Simulation summary

Formula; Space group; Case; Functional; Result
Au4TiLa2O2; Cmce; -; r2SCAN; net magnetic moment 0.00 μB/atom
BaV3P2O8F2; C2; -; r2SCAN+U; calculated band gap 3.17 eV
RhSc2FeCu2O7; R3m; -; r2SCAN+U; formation energy -2.15 eV/atom
Zn2Y7H10; I4/mmm; (109) face; PBEsol; surface energy 1.09 J/m2
PdCuTe3; P-3m1; -; r2SCAN; "density 7.22 g/cm³; energy above competing phases 8 meV/atom; cohesive energy 3.19 eV/atom; states at Fermi level 0.64 per eV per atom"
Co2Ti9LiC9; P4/mmm; -; r2SCAN; formation energy -0.76 eV/atom
YFe2SiC; Cmcm; -; PBEsol; net magnetic moment 0.00 μB/atom
RhAs4; I222; -; r2SCAN+rVV10; formation energy -0.35 eV/atom